Computed values

Q: What does rev-vdW-DF2 give for MoOCl4 adsorbed on the Mo(110) surface precovered with 23.2 × 10^14 B atoms/cm² (1.12 nm² cell) (remark: an adsorbed state may be short-lived)?
A: The shortest bond from adsorbate Cl to surface B is 1.89 Å, the shortest bond from adsorbate O to surface B is 1.38 Å, the longest Mo-Cl bond length within the adsorbate is 2.63 Å and the Mo-O bond length within the adsorbate is 1.84 Å.